First-principles data

In1 S2 Sc1 [P6₃/mmc, no. 194] | r2SCAN | electron effective mass: 0.54 m₀
Na4 Ni5 O10 [P1̄, no. 2] | r2SCAN+U | electron effective mass: 7.70 m₀
La1 Na1 O7 P2 [Pnma, no. 62] | r2SCAN | electron effective mass: 28.00 m₀
Br2 Cl4 Rb2 Ti1 [I4/mmm, no. 139] | r2SCAN+rVV10 | electron effective mass: 2.90 m₀
Al1 F6 Li1 Mg1 [P321, no. 150] | r2SCAN | electron effective mass: 0.58 m₀
V6O5F19 [P1] | r2SCAN+U+rVV10 | electron effective mass: 9.50 m₀
Cs3SrCa2F9 [P-3m1] | r2SCAN | electron effective mass: 0.47 m₀
γ-Ti3O5 [C2/c] | HSE06 | electron effective mass: 2.40 m₀
MnNbVO6 [Cm] | r2SCAN+U | electron effective mass: 3.90 m₀
indium sesquitelluride (In₂Te₃) [Cc, no. 9] | r2SCAN+rVV10 | electron effective mass: 0.15 m₀ [experimental value: In2Te3 (α, F-43m): electron mass = 0.7 m_e (density-of-states)]
SrFeO3 [C2/m] | r2SCAN+U | electron effective mass: 20.00 m₀
K1 Na2 O3 P1 S1 [Cm, no. 8] | r2SCAN | electron effective mass: 0.44 m₀
O6 Sb1 Sc1 Sr2 [P2₁/c, no. 14] | r2SCAN | electron effective mass: 0.66 m₀
Br3 Cl1 S1 [Pmn2₁, no. 31] | r2SCAN+rVV10 | electron effective mass: 1.80 m₀
Ba2AuAs [R3m] | r2SCAN+rVV10 | electron effective mass: 0.46 m₀
metaarsenious acid (HAsO₂) [Pna2₁, no. 33] | r2SCAN+rVV10 | electron effective mass: 1.50 m₀
BaSr3F8 [Pm-3m] | r2SCAN | electron effective mass: 0.55 m₀
digallium pentatelluride (Ga₂Te₅) [C2/m, no. 12] | r2SCAN+rVV10 | electron effective mass: 0.42 m₀
Dy2 Rb3 S6 Sm1 [C2/m, no. 12] | r2SCAN+rVV10 | electron effective mass: 0.54 m₀
C13H16FNO [P21] | r2SCAN+rVV10 | electron effective mass: 6.50 m₀
scheelite-type NaNdMo₂O₈ | r2SCAN | electron effective mass: 2.30 m₀
Ca1 Np2 O8 Zn1 [Cmmm, no. 65] | r2SCAN | electron effective mass: 4.20 m₀
Mg1 O6 Pd1 Y2 [P2₁/c, no. 14] | r2SCAN | electron effective mass: 3.30 m₀
Au1 H3 Rb1 [I4/mmm, no. 139] | r2SCAN | electron effective mass: 0.50 m₀